With PET-MAD-S 1.6 (machine-learned potential), we obtain for ordered Ga0.5In0.5S (space group R-3m) (remark: without LO-TO splitting) a highest phonon wavenumber at q = 0 (without LO–TO splitting) of 299 1/cm.
Calculations on Ti2V4MoWC4 (space group Cm) with MACE-MPA-0 (machine-learned potential) yield an atomic volume of 11.8 A^3/atom.
With r2SCAN, we obtain for NiOF3 (space group C2/m) (-1.6% uniaxial strain along [010]) a calculated Eg of 0.00 eV.
With MACE-MPA-0 (machine-learned potential), we obtain for BaGeS2O8 (space group R-3m) (remark: without LO-TO splitting) a highest phonon wavenumber at q = 0 (without LO–TO splitting) of 1136 1/cm.